DFT results

[r2SCAN] Li₂BiIO₆ (R3̄, rhombohedral): theoretical least direct gap = 2.80 eV, theoretical band gap with spin-orbit coupling = 2.24 eV
[r2SCAN] ordered Ta₀.₅Nb₀.₅RuSb (Pm, monoclinic): theoretical least direct gap = 0.90 eV, theoretical band gap with spin-orbit coupling = 0.64 eV
[r2SCAN+U] MnP2O7 (P21): theoretical least direct gap = 2.10 eV
[HSE06] K₃Ca₂SbO₆ (C2/m, monoclinic): theoretical least direct gap = 4.71 eV, theoretical band gap with spin-orbit coupling = 4.51 eV, theoretical least direct gap with spin-orbit coupling = 4.71 eV
[HSE06] LaTaPt₂Sn₂ (Pmn2₁, orthorhombic): theoretical least direct gap = 1.06 eV, theoretical band gap with spin-orbit coupling = 0.90 eV, theoretical least direct gap with spin-orbit coupling = 1.08 eV
[HSE06] Ca₂GaIrO₆ (P2₁/c, monoclinic): theoretical least direct gap = 1.48 eV
[HSE06] K₃Ag₃Bi₂ (R3̄m, rhombohedral): theoretical least direct gap = 1.49 eV, theoretical band gap with spin-orbit coupling = 1.11 eV, theoretical least direct gap with spin-orbit coupling = 1.11 eV
[HSE06] Eu₃N₂Cl (P6₃/mmc, hexagonal): theoretical least direct gap = 0.41 eV
[HSE06] RbNa₂LaBr₆ (R3, rhombohedral): theoretical least direct gap = 5.75 eV, theoretical band gap with spin-orbit coupling = 5.59 eV, theoretical least direct gap with spin-orbit coupling = 5.63 eV
[GW (G0W0@r2SCAN)] Ca3IrO6 (R-3): theoretical least direct gap = 2.18 eV, distance between the two spins' valence tops = 0.10 eV, distance between the two spins' conduction bottoms = 0.09 eV, quasiparticle weight at valence top = 0.70, quasiparticle weight at conduction bottom = 0.71
[HSE06] Li₂Cr₃NbO₈ (P6₃mc, hexagonal): theoretical least direct gap = 3.54 eV
[r2SCAN+rVV10] (AsCl₃)₃(Cl₂) (Cm, monoclinic): theoretical least direct gap = 2.82 eV
[r2SCAN+rVV10] FrBr2 (I4/mmm): theoretical least direct gap = 2.14 eV, theoretical band gap with spin-orbit coupling = 2.04 eV, theoretical least direct gap with spin-orbit coupling = 2.04 eV
[HSE06] BiCrHfO₆ (P4₂nm, tetragonal): theoretical least direct gap = 2.48 eV, theoretical band gap with spin-orbit coupling = 2.50 eV
[HSE06] CsBa₂SnS₄Cl (I4/mcm, tetragonal): theoretical least direct gap = 3.44 eV, theoretical band gap with spin-orbit coupling = 3.37 eV, theoretical least direct gap with spin-orbit coupling = 3.44 eV [expt.: CsBa2SnS4Cl (α, monoclinic): band gap = 2.6 eV]
[r2SCAN] Ag₂AsS₂ (Pc, monoclinic): theoretical least direct gap = 0.86 eV
[r2SCAN] AgGa₅Se₈ (C2, monoclinic): theoretical least direct gap = 0.72 eV
[r2SCAN+rVV10] Cs₂KAmBr₆ (Fm3̄m, cubic): theoretical least direct gap = 0.64 eV, theoretical band gap with spin-orbit coupling = 0.41 eV
[HSE06] PbPo (Fm-3m): theoretical least direct gap = 0.65 eV, theoretical band gap with spin-orbit coupling = 0.00 eV
[HSE06] Rb₃Ag₃MgBr₈ (R3̄m, rhombohedral): theoretical least direct gap = 3.87 eV, theoretical band gap with spin-orbit coupling = 3.70 eV
[HSE06] CoS₆F₂ (P1̄, triclinic): theoretical least direct gap = 2.61 eV
[HSE06] Ag₃Ga₃SiSe₈ (P4̄, tetragonal): theoretical least direct gap = 2.10 eV, theoretical band gap with spin-orbit coupling = 2.05 eV
[HSE06] Rb₂Na₂BaF₇ (C2/m, monoclinic): theoretical least direct gap = 1.39 eV
[HSE06] Sr₄GaRuO₈ (Cmmm, orthorhombic): theoretical least direct gap = 2.82 eV
[r2SCAN] Rb2RhU3O12 (R-3m): theoretical least direct gap = 0.35 eV, theoretical band gap with spin-orbit coupling = 0.27 eV
[r2SCAN+rVV10] C₁₅H₉BrCl₂O (P1̄, triclinic): theoretical least direct gap = 2.22 eV
[HSE06] AgCuInF6 (C2/c): theoretical least direct gap = 3.45 eV
[HSE06] Na₂Ge₃P₃ (C2/m, monoclinic): theoretical least direct gap = 2.06 eV, theoretical band gap with spin-orbit coupling = 1.73 eV
[HSE06] AcFe₂Cl₈ (P1̄, triclinic): theoretical least direct gap = 2.25 eV, theoretical band gap with spin-orbit coupling = 1.44 eV
[HSE06] PtGeO₄ (Cmmm, orthorhombic): theoretical least direct gap = 1.25 eV, theoretical band gap with spin-orbit coupling = 1.55 eV, theoretical least direct gap with spin-orbit coupling = 1.55 eV
[HSE06] CuPtF₆ (P1̄, triclinic): theoretical least direct gap = 3.22 eV, theoretical band gap with spin-orbit coupling = 3.23 eV
[HSE06] C₈H₁₅ClN₄O₃ (P1̄, triclinic): theoretical least direct gap = 3.35 eV, theoretical band gap with spin-orbit coupling = 3.27 eV